CoPt2Al4 (R-3m, No. 166) | PBEsol+DMFT | highest long-lived on-site d-electron moment in the paramagnetic (PM) phase 0.091 μ_B | largest instantaneous d-shell moment m_inst 1.356 μ_B | quasiparticle mass enhancement 1.131